{"compound": "tetragonal Ba2Cu3O6Tm (101) surface", "space_group": "P4/mmm", "system": "slab thickness = 3.6 Å", "method": "PBEsol", "surface energy γ [J/m2]": 0.88}